Formula & System & Functional & Remark & Result \\
\hline
Ti substituting for Mo at the coincidence interface of tetragonal MoSi2(110) with Ti-terminated TiN(111) & 1 solute per 0.71 nm², 4:9 surface unit cell match, twist angle 0.1°, TiN strain 0.9% and 0.6% & DFT (r2SCAN) & not checked against measurements; an idealized interface, with no sites tried inside the TiN; may not be fully relaxed; the conductor would break within itself first & ΔE$_{seg}$ (substitutional site in bulk MoSi$_2$ → TiN fracture surface, < 0 if bound) 1.76 eV \\
Ti substituting for Mo at the coincidence interface of tetragonal MoSi2(110) with Si-terminated 3C-SiC(111) & one solute atom per 0.71 nm², matched at 4:9 surface cells, rotated by 0.1°, SiC strained by -2% and -2.3% & DFT (r2SCAN) & not checked against measurements; an idealized interface, with no sites tried inside the SiC; includes a transfer of charge that parted faces wouldn't have & ΔE$_{seg}$ (substitutional site in bulk MoSi$_2$ → SiC fracture surface, < 0 if bound) 1.01 eV \\